According to r2SCAN+rVV10, LiLuTe2 (P-3m1) has an energy of formation of -1.46 eV per atom.